DFT results

3C-SiC [F-43m], interstitial B, charge +3, no free-carrier scattering, 1e20 defects/cm³ by HSE06 (partly with r2SCAN force constants) + T-matrix and Boltzmann transport (remark: the same calculation in r2SCAN missed its lab check on dopants that give free carriers; the defect's scattering is probably a little low) -> mean phonon-defect scattering rate at 2 THz (force-constant perturbation only) 0.014 ns⁻¹, mean phonon-defect scattering rate at 3 THz (force-constant perturbation only) 0.097 ns⁻¹, mean phonon-defect scattering rate at 4 THz (force-constant perturbation only) 0.44 ns⁻¹, mean phonon-defect scattering rate at 6 THz (force-constant perturbation only) 4.8 ns⁻¹, mean phonon-defect scattering rate at 8 THz (force-constant perturbation only) 43 ns⁻¹, mean phonon-defect scattering rate at 12 THz (force-constant perturbation only) 120 ns⁻¹